First-principles data

The reaction O-H* + Mo(cht)(CO)3 → O-Mo(CO)3(cht·H)* (Mo(cht)(CO)3 = tricarbonyl(cycloheptatriene)molybdenum) at a full inhibitor layer of acetic acid (bound by AcOH + OH* → C2H3O2* + H2O; 3.4 per nm²) on amorphous SiO2 with 4.1×10¹⁴ OH/cm² (1.45 nm² cell) was studied in rev-vdW-DF2//r2SCAN+rVV10 (remark: not checked against measurements; one patch of a glass that a learned potential made; the slab has a lower form), where its ΔETS (vs. separated reactants) equals 1.26 eV, its surface reaction barrier starting from the adsorbed state equals 1.90 eV, its ΔETS = ETS(with inhibitor) − ETS(without inhibitor), best site on each surface equals 1.22 eV and its final-state energy with products adsorbed, relative to reactants at infinite separation equals 0.99 eV.

Within r2SCAN+rVV10, the reaction O-H* + Ru(EtCp)2 → O-Ru(EtCp)* + EtCpH (Ru(EtCp)2 = bis(ethylcyclopentadienyl)ruthenium) at a full inhibitor layer of butanethiol (bound by BuSH + OH* → C4H9S* + H2O; 3.0 per nm²) on hydroxylated monoclinic ZrO2(-111), with 4.5 bridging OH per nm² (1.33 nm² cell) (remark: not checked against measurements; from a constrained structure, not a true saddle) is found to have a ΔETS (vs. separated reactants) of 2.78 eV, a surface reaction barrier starting from the adsorbed state of 3.67 eV and a ΔETS = ETS(with inhibitor) − ETS(without inhibitor), best site on each surface of 1.99 eV.

Within optB88-vdW//r2SCAN+rVV10, the reaction [C6H5N]H* + Ta(NtBu)(NMe2)3 → [C6H5N]Ta(NtBu)(NMe2)2* + HNMe2 (Ta(NtBu)(NMe2)3 = (tert-butylimido)tris(dimethylamido)tantalum) at a full inhibitor layer of aniline (bound by aniline → C6H6N* + ½ H2; 1.9 per nm²) on bare (0001) face of ruthenium (1.57 nm² cell) (remark: not checked against measurements) is found to have a ΔETS (vs. separated reactants) of -0.38 eV, a surface reaction barrier starting from the adsorbed state of 0.89 eV, a final-state energy with products adsorbed, relative to reactants at infinite separation of -1.15 eV and a net reaction energy with reactants and products at infinite separation of -0.91 eV.

The reaction Si(nBu)(OH)3 → C4H11O3Si* + H* (by O-H scission; Si(nBu)(OH)3 = butyltrihydroxysilane) on bare (110) face of tungsten (1.13 nm² cell) was studied in optB88-vdW//r2SCAN+rVV10 (remark: r2SCAN+rVV10 missed its lab check on barriers), where its ΔETS (vs. separated reactants) equals -1.25 eV.

The reaction O-H* + Hf(MeCp)2Me(OMe) → O-Hf(MeCp)2(OMe)* + CH4 (Hf(MeCp)2Me(OMe) = methoxo(methyl)bis(methylcyclopentadienyl)hafnium) at a full inhibitor layer of acetylacetone (enol) (bound by Hacac + OH* → C5H7O2* + H2O; 3.3 per nm²), less one molecule per cell, on amorphous HfO2 with 6.7 OH per nm² (1.19 nm² cell) was studied in HSE06-D3(BJ)//r2SCAN+rVV10 (remark: not checked against measurements; an unconfirmed saddle; one patch of a glass that a learned potential made), where its ΔETS (vs. separated reactants) equals 1.14 eV, its surface reaction barrier starting from the adsorbed state equals 2.07 eV and its ΔETS = ETS(with inhibitor) − ETS(without inhibitor), best site on each surface equals 1.80 eV.

Within optB88-vdW//r2SCAN+rVV10, the reaction O-[C2H6ClSi]* + MoCl5 → O-MoCl4* + [C2H6ClSi]Cl at a full inhibitor layer of dichlorodimethylsilane (bound by SiMe2Cl2 + H* → SiC2H6Cl* + HCl; 3.6 per nm²), less one molecule per cell, on amorphous Al2O3 with 7.2×10¹⁴ OH/cm² (1.11 nm² cell) (remark: not checked against measurements; an unconfirmed saddle; one patch of a glass that a learned potential made; the slab has a lower form) is found to have a ΔETS (vs. separated reactants) of 0.58 eV and a surface reaction barrier starting from the adsorbed state of 1.46 eV.

The reaction N-H* + Ru(EtCp)2 → N-Ru(EtCp)* + EtCpH (Ru(EtCp)2 = bis(ethylcyclopentadienyl)ruthenium) at a full inhibitor layer of methanesulfonic acid (bound by MeSO3H + NH2* → CH3SO3* + NH3; 3.4 per nm²) on amorphous Si3N4 with 4.3 NH2 and 4.3 NH per nm² (1.16 nm² cell) was studied in HSE06-D3(BJ)//r2SCAN+rVV10 (remark: not checked against measurements; a higher saddle may lie on the way; its edge-sharing tetrahedra may be unusually reactive; one patch of a glass that a learned potential made; the slab has a lower form), where its ΔETS (vs. separated reactants) equals 3.73 eV, its surface reaction barrier starting from the adsorbed state equals 4.57 eV and its ΔETS = ETS(with inhibitor) − ETS(without inhibitor), best site on each surface equals 2.05 eV.

Within rev-vdW-DF2//r2SCAN+rVV10, the reaction [C4H9S]* + MoCl5 → Cl* + [C4H9S]MoCl4* at a full inhibitor layer of butanethiol (bound by BuSH → C4H9S* + ½ H2; 5.9 per nm²) on bare (110) face of molybdenum (1.54 nm² cell) (remark: not checked against measurements; from a constrained structure, not a true saddle; the top may be a constrained point on the way into the layer) is found to have a ΔETS (vs. separated reactants) of 1.67 eV.

The reaction Mo(NtBu)2(NMe2)2 → Mo(NtBu)2(NMe2)* + NMe2* (Mo(NtBu)2(NMe2)2 = bis(tert-butylimido)bis(dimethylamido)molybdenum) at a full inhibitor layer of acetylacetone (enol) (bound by Hacac → C5H7O2* + ½ H2; 3.4 per nm²), less one molecule per cell, on clean TiN(100) (1.78 nm² cell) was studied in rev-vdW-DF2//r2SCAN+rVV10 (remark: not checked against measurements; an unconfirmed saddle), where its ΔETS (vs. separated reactants) equals 1.95 eV, its surface reaction barrier starting from the adsorbed state equals 2.51 eV and its ΔETS = ETS(with inhibitor) − ETS(without inhibitor), best site on each surface equals 4.13 eV.